F interstitial near the amorphous SiO2/amorphous InGaZnO4 interface, 1.7 Å into the amorphous InGaZnO4 from interface 2, bonded to 1 Ga + 1 Zn at charge +1, bonded to 1 In + 1 Zn at charge -1 by HISS (remark: one site in one model; includes a wider rearrangement of the stack; involves a charge at which the stack's own anions bond to each other; the defect moves or rebonds away from this site; its depth differs with its charge; the same calculation in HSE06 missed its lab check) → transition level above valence band of amorphous InGaZnO4 (+1/-1) 1.40 eV